First-principles data

Q: What does DFT-r2SCAN give for Ra4AsP3H4 [R3m]?
A: The formation energy is -0.82 eV/atom.

Task: estimate the DFT-PBEsol result for HfSiC₂ [Pmc2₁, no. 26].
Answer: formation energy -0.16 eV/atom

Q: What does DFT-HSE06 give for ZrNb₂N₃ [P6̄m2, no. 187]?
A: The volume is 10.9 Å³/atom.

Q: What does MACE-MPA-0 (machine-learned potential) give for K₂Li₄BiSb [Pmm2, no. 25] (-0.75% uniaxial strain along [001])?
A: The energy relative to the unstrained cell is 0.068 meV/atom and the uniaxial stress, positive in tension is -0.101 GPa.

Q: What does DFT-PBEsol give for LaPt2Al2 [P4/mmm]?
A: The formation energy is -1.02 eV/atom.

Q: What does DFT-HSE06 give for Sc4HfTiIn6 [I4/mmm] (+2.25% biaxial strain in the (001) plane)?
A: The calculated band gap is 0.00 eV.

Q: What does DFT-PBEsol give for Cd₂Zn₂SeTe₃ [R3m, no. 160]?
A: The lowest optical phonon at the zone centre (negative if imaginary) is 24.20 cm⁻¹.

Task: estimate the DFT-PBEsol result for ScAl₃N₄ [R3m, no. 160].
Answer: lowest optical phonon at the zone centre (negative if imaginary) 92.30 cm⁻¹, mean electronic relative permittivity 5.403, long-wavelength refractive index (mean over directions) 2.324 and birefringence (extraordinary less ordinary index) -0.054

Task: estimate the DFT-PBEsol result for KTlLi₄Nb₂S₈ [Pm, no. 6].
Answer: volume 26.5 Å³/atom

Task: estimate the CHGNet 0.3.0 (machine-learned potential) result for cubic antiperovskite Ca₃SnO (-1.5% uniaxial strain along [111]).
Answer: lowest optical phonon at the zone centre (negative if imaginary) -210.5 cm⁻¹

Q: What does AM05 give for La₃ZnCdSn₂ [Imm2, no. 44]?
A: The formation energy is -0.56 eV/atom.

Task: estimate the PET-OMAD-S (machine-learned potential) result for Cu₂CdGeS₂Se₂ [Fmm2, no. 42].
Answer: formation energy -0.38 eV/atom

Q: What does PET-OMat-S (machine-learned potential) give for Sc2AlN3 [P-3m1] (+1.6% biaxial strain in the (0001) plane)?
A: The volume is 10.8 Å³/atom.

Task: estimate the DFT-r2SCAN result for Al₄P₃Sb [Amm2, no. 38].
Answer: calculated band gap 0.66 eV

Q: What does vdW-DF3-opt1 give for CuAgWS₄ [I222, no. 23] (remark: doubtful)?
A: The mean electron effective mass is 0.71 m_e.

Task: estimate the DFT-HSE06 result for IrCo₄ [R3̄m, no. 166].
Answer: net magnetic moment 1.76 μB/atom

Q: What does PET-OMat-S (machine-learned potential) give for Zn₅Al₂S₈ [I4̄m2, no. 119]?
A: The formation energy is -0.89 eV/atom.

Task: estimate the optB88-vdW result for Zr₂PtPd [Cmmm, no. 65].
Answer: density of states within about 0.2 eV of the Fermi level 1.058 states/eV per atom and mean Fermi velocity 4.424 10⁵ m/s

Q: What does DFT-PBEsol give for Pb₂CdS₃ [Immm, no. 71]?
A: The volume is 23.7 Å³/atom.

Task: estimate the DFT-HSE06 result for Sc₄HfCu [P4/mmm, no. 123] (on the lattice of Sc4HfAg).
Answer: density of states within about 0.2 eV of the Fermi level 0.738 states/eV per atom

Task: estimate the DFT-PBEsol result for Na₂LaBiTeS₃ [Pm, no. 6] (-0.5% uniaxial strain along [001]) (remark: without LO-TO splitting).
Answer: highest zone-center phonon frequency 245 cm-1

Q: What does DFT-r2SCAN give for AgCd2AlSe4 [I-4] (at 2 GPa) (remark: doubtful)?
A: The static dielectric constant is 9.1.

Task: estimate the PET-OMAD-S (machine-learned potential) result for KS [P6̄m2, no. 187].
Answer: mean lattice thermal conductivity at 300 K 0.890 W/(m K), lattice thermal conductivity across the c axis at 300 K 0.995 W/(m K), lattice thermal conductivity along the c axis at 300 K 0.679 W/(m K) and mean lattice thermal conductivity at 300 K with a single isotope of each element 0.891 W/(m K)

Q: What does DFT-PBEsol give for Y₃ScCu₄ [P4/mmm, no. 123]?
A: The lowest optical phonon at the zone centre (negative if imaginary) is 59.89 cm⁻¹.

Task: estimate the G0W0+BSE result for Na2MoF5 [P4/mmm] (remark: not the ground state).
Answer: binding energy of the lowest direct exciton 3.709 eV

Task: estimate the r2SCAN+D3(BJ) result for HfTiNb₂Se₈ [C2/m, no. 12].
Answer: density of states within about 0.4 eV of the Fermi level 0.470 states/eV per atom, highest zone-centre vibration of the computed cell 295.8 cm⁻¹ and energy of mixing from HfNbSe4 and TiNbSe4 in the P2/m structure 3.824 meV/atom

Q: What does DFT-r2SCAN give for Mg₂PtO₄ [Cmmm, no. 65] (remark: without LO-TO splitting)?
A: The highest zone-center phonon frequency is 597 cm-1.

Q: What does MACE-MPA-0 (machine-learned potential) give for Sc₅InN₆ [P2/m, no. 10]?
A: The lowest optical phonon at the zone centre (negative if imaginary) is 121.5 cm⁻¹.

Task: estimate the rVV10 result for ScIn₃O₄Cl₂Br₂ [Fmm2, no. 42].
Answer: formation energy -1.87 eV/atom

Task: estimate the DFT-PBEsol result for NbSbP₂O₁₀ [P4mm, no. 99] (+1.6% biaxial strain in the (001) plane, other dimensions held) (remark: doubtful).
Answer: mean electronic relative permittivity 4.180 and long-wavelength refractive index (mean over directions) 2.045

Task: estimate the DFT-HSE06 result for NaSnGaF₆ [P312, no. 149] (remark: doubtful: it includes the strain energy of another functional's geometry).
Answer: formation energy -2.64 eV/atom

Task: estimate the DFT-HSE06 result for WN [P63mc] (remark: doubtful: it includes the strain energy of another functional's geometry).
Answer: energy relative to the Cm structure 399.3 meV/atom